First-principles data

crystal, symmetry, system, theory, result
Ra2AuTl, Pmma, -, PBEsol, average volume per atom 38 A^3/atom
CsGaCl4, I41/a, "gap: HSE06, wavelength: 589, thickness: 500", "r2SCAN+rVV10 with independent particles and HSE06's gap, at long wavelengths", index of refraction n(λ → ∞) at the independent-particle level 1.62; independent-particle birefringence Δn in the long-wavelength limit 0.004